Within BEEF-vdW, Hf substituting for Ta in TaCo7 in Fm-3m (1 in 4) is found to have a density of electronic states g(E) within roughly 0.4 eV on either side of the Fermi level of 1.107 states/eV per atom, a spin polarization near EF of -62.50 %, a net μ_spin per cell of 36.44 μB and a largest atomic spin magnetic moment of 1.913 μB. AuSn in Pnma was studied in HSE06 hybrid DFT, where its density of electronic states g(E) within roughly 0.4 eV on either side of the Fermi level equals 0.355 states/eV per atom. A neutral Te-on-W antisite defect (site 1 of 2) in W2TiMoTe8 in Pmm2 (24-atom cell) was studied in rVV10, where its density of electronic states g(E) within roughly 0.4 eV on either side of the Fermi level equals 0.636 states/eV per atom. Sc4TaS2 in Cmcm was studied in OFR2, where its density of electronic states g(E) within roughly 0.4 eV on either side of the Fermi level equals 0.839 states/eV per atom. Within r2SCAN+rVV10, neutral interstitial H in Pd7Ni in Fm-3m (32-atom cell) is found to have a density of electronic states g(E) within roughly 0.4 eV on either side of the Fermi level of 1.194 states/eV per atom, a spin polarization near EF of -42.65 % and a largest atomic spin magnetic moment of 1.150 μB. Within DFT-LDA, Rh substituting for Nb in C15 NbCo2 in Fd-3m (1 in 8) is found to have a density of electronic states g(E) within roughly 0.4 eV on either side of the Fermi level of 1.645 states/eV per atom, a spin polarization near EF of -2.93 %, a net μ_spin per cell of 1.809 μB and a largest atomic spin magnetic moment of 0.130 μB. Within rVV10, NiSe in P-3m1 is found to have a density of electronic states g(E) within roughly 0.4 eV on either side of the Fermi level of 0.918 states/eV per atom. Within HSEsol, a neutral Zn vacancy (site 2 of 4) in YPd4Zn8 in C2/m (26-atom cell) is found to have a density of electronic states g(E) within roughly 0.4 eV on either side of the Fermi level of 0.366 states/eV per atom. Within HISS, a neutral Al vacancy (next to 4 Ag and 8 Al) in TiAgAl2 in P4mm (32-atom cell) is found to have a density of electronic states g(E) within roughly 0.4 eV on either side of the Fermi level of 0.414 states/eV per atom. A neutral Se vacancy (next to 3 Mo) in NbMoS2Se2 in Imm2 (24-atom cell) was studied in rVV10, where its density of electronic states g(E) within roughly 0.4 eV on either side of the Fermi level equals 0.529 states/eV per atom. A neutral Al-on-Mg antisite defect (site 2 of 2) in Mg3Pd12Al in P4/mmm (32-atom cell) was studied in DFT (PBEsol), where its density of electronic states g(E) within roughly 0.4 eV on either side of the Fermi level equals 0.815 states/eV per atom. A neutral Ca-on-La antisite defect in CaLaSe2 in P4/mmm (32-atom cell) was studied in r2SCAN meta-GGA, where its density of electronic states g(E) within roughly 0.4 eV on either side of the Fermi level equals 0.328 states/eV per atom.